Computed values

cesium thallium indium chloride (CsTlIn2Cl4) in P2/m, monoclinic by r²SCAN (remark: doubtful) -> mh* (harmonic average over directions) 1.495 mₑ
ZnAlAsSe in R3m, rhombohedral by BEEF-vdW -> mh* (harmonic average over directions) 0.239 mₑ, VRH shear modulus G 33.17 GPa, Young's modulus (Voigt–Reuss–Hill average) 83.89 GPa, elastic tensor component C11 109.6 GPa, elastic tensor component C12 36.88 GPa
NaLiGa2S4 in I-4 by r2SCAN+D3(BJ) -> mh* (harmonic average over directions) 0.715 mₑ
I8BrCl3 in P1, triclinic by r2SCAN+D3(BJ) (remark: doubtful: it relaxed to a cell whose proportions differ from the given one's by over 8%) -> mh* (harmonic average over directions) 1.368 mₑ, VRH shear modulus G 4.04 GPa, Young's modulus (Voigt–Reuss–Hill average) 10.53 GPa, frequency of the highest optical mode at Γ in the computed cell 250.8 1/cm, enthalpy of mixing ΔH_mix from the C2 end members I2Br and I2Cl 0.412 meV per atom, Poisson's ratio (Hill) 0.304
In4AlP5 in R3m by r²SCAN -> mh* (harmonic average over directions) 0.221 mₑ
In2AlPSb2 in I-4m2 by LDA (remark: doubtful: the gap is so narrow that the bands may be inverted) -> mh* (harmonic average over directions) 0.067 mₑ
cesium rubidium lutetium oxide (CsRbLu2O4) in P-6m2, hexagonal by r²SCAN -> mh* (harmonic average over directions) 1.722 mₑ
K2ZrClI3Br2 in Cm, monoclinic by GGA-PBEsol (remark: doubtful) -> mh* (harmonic average over directions) 1.113 mₑ